{"formula": "intermetallic Zr5Fe4Co(101)", "sg": "P4/mmm", "case": "9.2 Å thick film", "xc": "DFT-PBEsol", "vacuum work function [eV]": 3.86}
{"formula": "intermetallic AgCu2(110)", "sg": "I4/mmm", "case": "9.6 Å thick film", "xc": "DFT-HSE06", "vacuum work function [eV]": 4.14}